Simulation summary

Bis(ethylcyclopentadienyl)ruthenium adsorbed on a full inhibitor layer of CF3C2H4SH (bound by CF3C2H4SH → C3H4SF3* + ½ H2; 5.6 per nm²), less one molecule per cell, on clean TiN(100) (lateral cell area: 1.78 nm²) was studied in transition-state theory on r2SCAN+rVV10 (remark: not checked against measurements; with estimated vibrations), where its Arrhenius activation energy of molecular desorption (250 °C) equals 0.60 eV, its log10 of the prefactor of molecular desorption in s⁻¹ (250 °C) equals 18.2, its log10 of the rate constant of molecular desorption in s⁻¹ (150 °C) equals 11.0 and its log10 of the rate constant of molecular desorption in s⁻¹ (250 °C) equals 12.4.